According to DD-PBE0, F on O's site in amorphous In-Zn oxide (In:Zn = 1:5) (remark: a learned potential made the glass; not checked against measurements; the sites that gave a value needn't be typical) has a standard deviation over sites of the reaction energy for filling the O vacancy from ½F₂ (charge 0 when empty, +1 when filled, Fermi level at the CBM) of 0.34 eV.